Calculated properties

- monoclinic GeSi5 [P2/c, #13]: HSE06 theoretical direct gap Eg,dir 1.076 eV
- tetragonal Al2GeS [I-42d, #122], (110) surface, 9.9 Å film: PBEsol theoretical direct gap Eg,dir 0.508 eV
- orthorhombic ZrCuNaTe3 [Pnma, #62], (100) surface, 22.1 Å film: HSE06 theoretical direct gap Eg,dir 0.584 eV
- trigonal PtRbO6I [P312, #149], (11-20) surface, 5.2 Å film: HSE06 theoretical direct gap Eg,dir 2.889 eV
- monoclinic PtSn2S6 [C2/m, #12], sheet, 1 layer: HSE12s theoretical direct gap Eg,dir 2.852 eV
- MgCuAs [P63mc]: HSEsol theoretical direct gap Eg,dir 0.322 eV
- orthorhombic Lu2Te3 [Fddd, #70], (001) surface, 18.9 Å film: HISS+SOC theoretical direct gap Eg,dir 1.496 eV
- rhombohedral Hf3SSe2Te3 [R3, #146]: HSE06+D3(BJ) theoretical direct gap Eg,dir 1.270 eV
- orthorhombic KO [Cmce, #64], (110) surface, 4.8 Å film: HISS theoretical direct gap Eg,dir 2.964 eV
- monoclinic ordered Mg0.25Cd0.75S0.75Se0.25 [Cm, #8], (010) surface, 6.2 Å film: PBEsol theoretical direct gap Eg,dir 1.985 eV
- triclinic ScSe2 [P-1, #2]: HSE06+D3 theoretical direct gap Eg,dir 2.442 eV, hole effective mass mh* harmonically averaged over directions 0.428 m₀
- Rb2K2BeAs2, (11-20) film, about 8 Å thick (on the ordered crystal's own axes), with Zn for the outermost Be: HSE06 theoretical direct gap Eg,dir 0.767 eV